Simulation summary

At the r2SCAN level, IrCu8Ag16P7Se32 (P1, triclinic) shows a shear modulus of 13 GPa and a Young's modulus of 36 GPa.

According to r2SCAN, ordered In0.5Al0.5Sb (P-4m2, tetragonal) has a shear modulus of 27 GPa and a Young's modulus of 69 GPa.

At the r²SCAN+rVV10 level, Ruddlesden-Popper ZrBa2S4 shows a shear modulus of 32 GPa and a Young's modulus of 82 GPa.

At the r2SCAN level, AlRhTa (Pnma, orthorhombic) shows a shear modulus of 59 GPa and a Young's modulus of 159 GPa.